LAK on r2SCAN geometries predicts that InP (F-43m) with C on 1.56% of the P sites (3.1×10²⁰ cm⁻³) (periodic array of neutral dopants, at the undoped r2SCAN+rVV10 lattice, no spin-orbit coupling) (remark: not checked against measurements) has a band velocity relative to the undoped band's (corrected for the array's band folding, at the Fermi surface) of 0.98, a spectral weight kept by the unfolded band (at the Fermi surface) of 98 %, a share of the band on C (at the Fermi surface) of 2.1 % and a share of the band on the replaced atom before doping (at the Fermi surface) of 1.2 %.
r2SCAN predicts that an N dangling bond (backed by three Ga) with O in place of the N near the interface of Al2O3 on Al0.25Ga0.75N(0001) (1.2 Å into the Al0.25Ga0.75N from interface 2, the N face, (000-1), of Al0.25Ga0.75N against Al2O3) (remark: one site in one model; shallow levels aren't counted) has a stable charge across the gap of Al0.25Ga0.75N of 0.00 e.
PBEsol predicts that an adsorbed Cu monomer on a pseudomorphic Au double layer on Ru(0001) (remark: the same calculation in r2SCAN+rVV10 missed its lab check on metal adatoms; the added element's arrangement is assumed) has an adsorption energy from the free atom (negative if bound) of -2.788 eV.
r2SCAN+rVV10 predicts that adsorbed BF3 on 4H-SiC(0001):H with every surface Si site bearing one H (coverage 1.02 per nm², intact) has a shortest nonbonded distance from adsorbate B to surface H of 2.33 Å and a largest change in B-F bond length on adsorption of 0.003 Å.
RPBE//rev-vdW-DF2 gives Cr3Si-type AlMo3 a formation energy of -0.23 eV/atom.
PBEsol ΔSCF on r2SCAN+rVV10 geometries gives a Xe atom (no bond to the surface) of reacted XeF2 (split into Xe (with no bond to the surface) and 2 × F (on Si)) on (OH + H)/Si(100)-(2×1) (one pair per dimer, all OH on one side of the row) (coverage 0.85 per nm²) (remark: its lab check passed, but had no case like this; other products may be lower) a core-level Xe 3d5/2 binding energy (from the vacuum level of the adsorbate-free surface, calibrated to one measured line) of 674.83 eV.
rev-vdW-DF2 predicts that AsH3 on clean Rh(111) (coverage 1.01 per nm², reacted: split into As (on Rh) and 3 × H (on Rh), 3 As-H bonds opened) (remark: the same calculation in r2SCAN+rVV10 missed its lab check; other products may be lower) has a reactive adsorption energy from the gas (negative if exothermic) of -4.10 eV.
r2SCAN on HSE06 geometries gives As on O's site in monoclinic ZrO2 [P21/c] (charge 0, spin 1/2, on the O site with 3 Zr at a mean 2.09 Å, about C1 symmetry, nucleus: O with 4 Zr at 2.14 to 2.36 Å, 3.02 Å from the atom with the most spin) (remark: this charge is never the stable one) a quadrupole coupling eQVzz/h of ¹⁷O of -0.94 MHz and a net spin on the atom (in its Voronoi cell) of 0.027 electrons.